DFT results

Compound	Space group	System	Functional	Remark	⁶⁹Ga isotropic hyperfine coupling [MHz]	Axial hyperfine coupling constant b of ⁶⁹Ga (with A∥ = a + 2b) [MHz]
wurtzite gallium nitride	-	missing nitrogen atom (V$_\text{N}$), charge +2, spin 1/2, about C3v symmetry, nucleus: Ga with 4 N at 1.93 to 2.00 Å, 5.3 Å from the atom with the most spin, mean of 3 alike	HSE06	this charge is never the stable one; rough, as it's sensitive to the k-mesh; the isotropic part lacks core polarization	17.7	1.20
zinc-blende GaAs	F-43m	vacancy of As next to a vacancy of Ga, charge +1, spin 1/2, about Cs symmetry, nucleus: Ga with 4 As at 2.44 to 2.50 Å, 5.91 Å from the atom with the most spin, mean of 2 alike	r2SCAN on HSE06 geometries	sensitive to the k-mesh; the isotropic part lacks core polarization; in a test radical the isotropic part was over 25% off the all-electron value	45.9	7.30
zinc-blende gallium phosphide	-	native gallium interstitial (Ga$_\text{i}$), charge 0, spin 1/2, about Cs symmetry, nucleus: Ga with 3 P at 2.38 to 2.62 Å and 4 Ga at 2.67 to 2.76 Å, part of the defect, 2.67 Å from the atom with the most spin	DD-PBE0 on HSE06 geometries	this charge is never the stable one; the state is in doubt; the isotropic part lacks core polarization	55.2	16.2
monoclinic gallium(III) oxide	-	nitrogen incorporated on the oxygen sublattice (N$_\text{O}$), charge 0, spin 1/2, on the O site with 3 Ga at a mean 1.87 Å, about Cs symmetry, nucleus: Ga with 4 O at 1.83 to 1.86 Å, 3.39 Å from the atom with the most spin, mean of 2 alike	HSE06	the isotropic part lacks core polarization	-6.23	0.39
InGaZnO4	P2/m	Al on Ga's site next to N on O's site, Ga and Zn ordered in rows, charge +2, spin 1/2, on the O site with 2 Ga and 2 Zn at a mean 1.99 Å, about Cs symmetry, nucleus: Ga with 5 O at 1.87 to 2.17 Å, 4.23 Å from the atom with the most spin, mean of 2 alike	PBEsol on HSE06 geometries	the isotropic part lacks core polarization	-3.38	0.17